tetragonal LaOF was studied in PET-OMat-S (machine-learned potential) (remark: without LO-TO splitting), where its highest Γ-point phonon frequency equals 473 cm^-1.
NaBaTeF in P4/nmm was studied in HSE, where its calculated minimum direct band gap equals 3.464 eV.
Within PET-OMat-S (machine-learned potential), Ni7AuIn4 in P-6m2 is found to have a heat of formation of 0.02 eV atom⁻¹.
YCo5 in P6/mmm (+2% uniaxial strain along [11-20], other dimensions held) was studied in AM05, where its electronic density of states near the Fermi level (within about 0.2 eV) equals 1.613 states/eV per atom, its spin polarisation of the electronic states near the Fermi level equals -75.71 % and its maximum atom-resolved spin moment equals 1.443 μB. Measurements on unstrained YCo5 (CaCu5 type, P6/mmm) find an ordered moment of 1.74 μB (for Co, neutron diffraction).